DFT results

Within PET-OMat-S (machine-learned potential), CoAgAl<sub>2</sub> (space group P4/mmm) is found to have a volume of 14.1 Å³ per atom.
Within PBEsol, Fe<sub>2</sub>CoPd(110) surface (space group P4/mmm) (7.6 Å slab) is found to have a net magnetic moment of 1.96 μB per atom.
TiVSi<sub>4</sub>(010) surface (space group Amm2) (3.5 Å slab) was studied in PBEsol, where its density of states within about 0.2 eV of the Fermi level equals 1.218 states/eV per atom.
Neutral antisite Nb on the Ta sublattice (Nb<sub>Ta</sub>) in TaNbP<sub>2</sub> (space group Imm2) (32-atom supercell, referenced to the pure elements) was studied in optB88-vdW (remark: doubtful: it includes the strain energy of another functional's geometry), where its formation energy equals -0.14 eV.
A neutral O vacancy (V<sub>O</sub>) (site 1 of 8) in Mg<sub>2</sub>GaAl<sub>3</sub>O<sub>8</sub> (space group Cm) (28-atom supercell, referenced to the pure elements) was studied in PBEsol, where its formation energy equals 6.32 eV.
tantalum(V) oxide(010) surface (space group Pmmn) (13.0 Å slab) was studied in PBEsol, where its mean distance to the nearest neighbour equals 1.930 Å, its distance between the film's outermost nuclei equals 11.01 Å and its shortest distance between two atoms equals 1.880 Å.
Within r2SCAN, CoPtNi (space group P3m1) (remark: doubtful: it includes the strain energy of another functional's geometry) is found to have a formation energy of -0.01 eV per atom.
Within HSE06, In<sub>3</sub>GaTe<sub>2</sub>Se<sub>2</sub>(100) surface (space group C2) (4.1 Å slab) is found to have an ionization potential of 5.72 eV.
Within PBEsol, InGa<sub>2</sub>AlO<sub>6</sub> (space group R3) is found to have a density of 6.168 g/cm³, a mean distance to the nearest neighbour of 1.937 Å, a lattice constant a of 5.078 Å, a lattice constant c of 13.64 Å, a mean distance from Ga to its 6 nearest neighbours of 2.022 Å and a mean distance from In to its 6 nearest neighbours of 2.174 Å.
Within PET-OMAD-S (machine-learned potential), Ga<sub>2</sub>AsCl (space group Pmn2<sub>1</sub>) is found to have a formation energy of -0.40 eV per atom.
Within LDA, NbMoCr<sub>2</sub>N<sub>2</sub>(110) surface (space group P4mm) (8.5 Å slab) (remark: doubtful) is found to have a work function of 4.12 eV.
The (10-10) surface of hcp Hf (space group P63/mmc) (11.0 Å film) was studied in PBEsol, where its mean distance to the nearest neighbour equals 3.052 Å, its distance between the film's outermost nuclei equals 8.906 Å and its shortest distance between two atoms equals 3.045 Å.